DFT results

DFT-r2SCAN gives He trapped at a vacancy of Ru in cubic RuSi (ruthenium monosilicide) (Pm-3m) (He with 8 Si and 6 Ru neighbors) a Bader charge of He of -0.12 e and a Bader volume of He of 4.5 Å³.

DFT-r2SCAN predicts that a single He atom inserted into amorphous TiN (in one cell, at the most stable site, with nearby atoms Ti 2.08, N 2.34, N 2.36, Ti 2.40, Ti 2.53 Å away) (remark: a learned potential made the glass) has a Bader charge of He of -0.08 e, a rough partial volume of He of 2.5 Å³ and a largest displacement of a host atom (one of Ti) of 0.11 Å.

DFT-r2SCAN predicts that He trapped at a vacancy of Pd in Pd2Si (P-62m) (the lowest of the inequivalent Pd sites, He next to 5 Si and 12 Pd) has a Bader charge of He of -0.08 e and a Bader volume of He of 6.1 Å³.

DFT-r2SCAN gives He trapped at a vacancy in hexagonal Ti (titanium) (P63/mmc) (helium with 3 Ti in its first coordination shell) a Bader charge of He of -0.13 e and a Bader volume of He of 6.1 Å³.